## PtTe2 (platinum telluride) [P-3m1]
DFT (PBE) results
density of states within about 0.2 eV of the Fermi level: 0.402 states/eV per atom

## Ti3Fe5 [Im-3m]
PET-OMat-S (machine-learned potential) results
bulk modulus: 165 GPa

## Ta2Nb4C3 (tantalum niobium carbide) [C2/m], (1 1 0) face, 11.9 Å film
DFT-LDA results
surface energy: 3.40 J/m²

## β-Si3N4 [P63/m], (0001) surface, 5.9 Å film
HSE06@PBE results
computed band gap: 3.73 eV
experimental value: bulk Si3N4 (amorphous): band gap = 5.0 eV (approximate value)

## Na4ZnCdS4 (sodium zinc cadmium sulfide) [I222]
SCAN results
remark: doubtful: it includes the strain energy of another functional's geometry
formation energy: -1.11 eV per atom

## (0 0 1)-oriented Ru surface [Fm-3m], 5.6 Å film
DFT-LDA results
remark: doubtful: it includes the strain energy of another functional's geometry
surface energy: 3.83 J/m²

## ordered Zr0.25Ti0.75Si2 [Cm], Hf-for-Ti substitution (site 2 of 2), 1 in 6
PW91 results
remark: doubtful: it includes the strain energy of another functional's geometry
substitution energy: 0.04 eV

## Au-In-Sn compound Au2InSn [Pmn2_1]
DFT (PBEsol) results
formation energy: -0.19 eV per atom